| Compound | Symmetry | Functional | ω_p [eV] | RMS Fermi velocity [×10⁵ m/s] | Resistivity–mean free path product (ρλ) [×10⁻¹⁶ Ω m²] | Minimum plasma energy ħω_p [eV] | Maximum Drude plasma frequency [eV] | ρ × λ (best axis) [×10⁻¹⁶ Ω m²] |
|---|---|---|---|---|---|---|---|---|
| tetragonal ScVRu2 | No. 123 | r²SCAN | 4.80 | 5.57 | 13.1 | 4.59 | 5.20 | 11.1 |